formula & case & method & remark & calculated shift in bandgap energy from the undoped to the doped crystal (host-like band edges) [eV] \\
\hline
Se-doped cubic BN (F-43m) with 6.25% of the N sites substituted (5.3×10²¹ cm⁻³) & periodic charge-neutral doping, pristine r2SCAN lattice constants, SOC not included & r2SCAN & the same calculation in HSE06 missed its lab check & -0.703 \\
R3m γ-InSe with 3.12% Cd_In (Cd concentration 5.3×10²⁰ cm⁻³) & bulk layered material, dopants in the neutral charge state, periodically repeated, on the site beside 3 Se and 1 In below the midplane of its layer (along z), pristine-host r2SCAN+rVV10 cell, 3m point symmetry, without SOC & r2SCAN on r2SCAN+rVV10 geometries & the same calculation in HSE06 missed its lab check; another form is close in energy, and other methods may prefer it & -0.018 \\
GaSb:Si (F-43m, N_Si = 5.5×10²⁰ cm⁻³, 3.12% of Sb sites) & periodic impurity array (q = 0), undoped r2SCAN+rVV10 latt. params., w/o SOC & TASK on r2SCAN geometries & the same calculation in HSE06 missed its lab check & 0.012 \\
O-substituted AlN (P63mc, N-site dopant fraction 2.78%, dopant concentration 1.3×10²¹ cm⁻³) & periodic charge-neutral doping, pristine r2SCAN lattice constants, SOC not included & HSE06 on r2SCAN geometries & this method missed its lab check & -0.341 \\